DFT results

crystal; symmetry; system; method; isomer shift against Ru metal (Ru) [mm/s]; quadrupole coupling (Ru) [mm/s]; field gradient Vzz (Ru) [×10²¹ V/m²]; field gradient's asymmetry (Ru)
ScRu2In; P4/mmm; 99Ru Mössbauer spectrum; r²SCAN; -0.48; -0.21; -2.68; 0.27
La3RuC3; Cmcm; Ru-99 Mossbauer data; r²SCAN; 0.32; 0.69; 8.93; 0.78